Computed values

- a 6-atom W cluster on bare IrO2(110): r2SCAN+rVV10 (remark: the thin slab distorts; this method missed its lab check; reactions weren't searched for, so a lower one may exist) energy of a form that breaks surface bonds, relative to the lowest intact form -4.42 eV